First-principles data

BEEF-vdW gives W2ReS4Se2 (space group Cm) (at 2 GPa) a D(E) averaged from about 0.2 eV below to about 0.2 eV above E_F of 0.506 states/eV per atom.

rVV10 predicts that tantalum trisulfide (TaS3) (space group Cmcm, orthorhombic) has a D(E) averaged from about 0.2 eV below to about 0.2 eV above E_F of 0.238 states/eV per atom.

rMS-RPBEl gives scandium bismuthide (ScBi) (space group Pm-3m, cubic) a D(E) averaged from about 0.2 eV below to about 0.2 eV above E_F of 1.412 states/eV per atom.

mBEEF gives the Ir-Pt compound Ir3Pt (space group I4/mmm, tetragonal) a D(E) averaged from about 0.2 eV below to about 0.2 eV above E_F of 1.133 states/eV per atom.

DFT-LDA gives the lead telluride PbTe2 (space group I4/mcm, tetragonal) a D(E) averaged from about 0.2 eV below to about 0.2 eV above E_F of 0.182 states/eV per atom, a polycrystalline shear modulus in the Voigt-Reuss-Hill approximation of 17.46 GPa, an isotropic Young's modulus in the Voigt–Reuss–Hill (VRH) scheme of 46.77 GPa, a C11 of 69.82 GPa, a C12 of 54.82 GPa and a C13 of 35.38 GPa.

DFT-LDA predicts that the scandium copper telluride ScCuTe2 (space group R-3m, rhombohedral) has a D(E) averaged from about 0.2 eV below to about 0.2 eV above E_F of 0.125 states/eV per atom.

rev-vdW-DF2 predicts that the cobalt palladium platinum telluride CoPd2PtTe6 (space group R-3, rhombohedral) (P = 2 GPa) (remark: doubtful) has a D(E) averaged from about 0.2 eV below to about 0.2 eV above E_F of 0.486 states/eV per atom.

PBEsol+SOC predicts that NbAg2 (space group P6/mmm) (+3.38% shear strain between [0001] and [1-100]) has a D(E) averaged from about 0.2 eV below to about 0.2 eV above E_F of 0.330 states/eV per atom and a mean Fermi speed of 4.776 10⁵ m/s.

TPSS predicts that the niobium vanadium nitride NbVN2 (space group Pmm2, orthorhombic) (+1% [010] uniaxial strain) has a D(E) averaged from about 0.2 eV below to about 0.2 eV above E_F of 0.126 states/eV per atom.

HSE06 hybrid DFT gives Sr2WTiO6 (space group C2/m) a D(E) averaged from about 0.2 eV below to about 0.2 eV above E_F of 0.241 states/eV per atom, a polycrystalline shear modulus in the Voigt-Reuss-Hill approximation of 97.50 GPa, an isotropic Young's modulus in the Voigt–Reuss–Hill (VRH) scheme of 251.2 GPa, a Poisson's ratio from the Hill-averaged bulk and shear moduli of 0.288, a v_L (polycrystal) of 6.909 km/s and a polycrystalline shear wave velocity of 3.771 km/s.

HSE06 hybrid DFT gives YLuAu6 (space group Pmm2) (-0.75% uniaxial strain along [001]) a D(E) averaged from about 0.2 eV below to about 0.2 eV above E_F of 0.299 states/eV per atom, an E_strain of 0.334 meV atom⁻¹ and a longitudinal stress in uniaxial tension (+) or compression (−) of -0.913 GPa.

r²SCAN+rVV10 gives the indium tin sulfide InSnS (space group R-3m, rhombohedral) a D(E) averaged from about 0.2 eV below to about 0.2 eV above E_F of 0.102 states/eV per atom.

rVV10 predicts that vanadium dioxide (VO2) (space group Fmm2, orthorhombic) (using the TaO2 cell parameters) has a D(E) averaged from about 0.2 eV below to about 0.2 eV above E_F of 0.464 states/eV per atom, a mean Fermi speed of 1.659 10⁵ m/s, a degree of spin polarisation around E_F of -40.10 % and a largest on-site spin moment of 0.728 Bohr magnetons.

DFT (PBEsol) predicts that the manganese rhodium antimonide Mn2Rh3Sb (space group P-3m1, trigonal) has a D(E) averaged from about 0.2 eV below to about 0.2 eV above E_F of 0.601 states/eV per atom, a degree of spin polarisation around E_F of -6.95 % and a largest on-site spin moment of 3.750 Bohr magnetons.

DFT-LDA gives the Ti-Pt-Au compound TiPtAu (space group I4mm, tetragonal) a D(E) averaged from about 0.2 eV below to about 0.2 eV above E_F of 0.490 states/eV per atom and a mean Fermi speed of 3.921 10⁵ m/s.

r²SCAN+rVV10 predicts that Ni2AsI (space group R3m, rhombohedral) (P = 0.5 GPa) has a D(E) averaged from about 0.2 eV below to about 0.2 eV above E_F of 1.072 states/eV per atom and a mean Fermi speed of 2.660 10⁵ m/s.